formula & symmetry & system & method & remark & surface energy [J/m2] \\
\hline
orthorhombic Ge2 N2 O1(010) surface & Cmc2$_1$, #36 & 8.8 Å film & DFT (PBE) & - & 1.45 \\
CdHgZnTe3 & Imm2 & (010) surface, 6.7 Å film & WC & doubtful: it includes the strain energy of another functional's geometry & 0.30 \\
ScNb & P-6m2 & (11-20) surface, 6.1 Å film & DFT (PBE) & - & 1.35 \\
Ni3Fe & Pmmn & (100) surface, 6.0 Å film & DFT (PBEsol) & - & 2.36 \\
orthorhombic Ca$_2$Sn(001) surface & - & 14.4 Å film & optB88-vdW & doubtful: it includes the strain energy of another functional's geometry & 1.04 \\
monoclinic Ge1 Ni2 Si1(100) surface & P2$_1$, #4 & 4.7 Å film & DFT (PBE) & - & 0.66 \\
VWGe2Si2 & P4/mmm & (110) surface, 4.6 Å film & DFT (PBEsol) & - & 1.92 \\
tetragonal Co1 Cu2(001) surface & I4/mmm, #139 & 5.6 Å film & RPBE & doubtful: it includes the strain energy of another functional's geometry & 1.28 \\
wurtzite MgTe(10$\bar{1}$0) surface & P6$_3$mc, #186 & 12.0 Å film & DFT-LDA & doubtful: it includes the strain energy of another functional's geometry & 0.38 \\
Zn$_2$SiO$_4$-II(110) surface & - & 7.5 Å film & rigid-ion Morse (force field) & - & 1.41 \\
MoW5 & Cmmm & (010) surface, 13.5 Å film & MACE-MPA-0 (machine-learned potential) & - & 3.21 \\
orthorhombic Co1 Ru3(100) surface & Imm2, #44 & 8.0 Å film & DFT (PBEsol) & - & 3.49 \\